Computed values

With r2SCAN+rVV10, we obtain for a wurtzite-phase Al0.67Sc0.33N(0001) layer between two platinum (111) contacts held at the same potential (8 cation planes thick, ordered alloy with zigzag chains of the rarer cation, fcc Pt strained to fit the film, abrupt single-domain model, polarized from bottom to top, with one added N atom in the layer of cation plane 5 from the bottom, one per 55 Å², neutral cell, planes counted from the interface that the polarization points away from) (remark: not checked against measurements) a local cation–anion polar displacement normal to the interface at cation plane 7 of 0.49 Å and a local cation–anion polar displacement normal to the interface at cation plane 8 of 0.54 Å.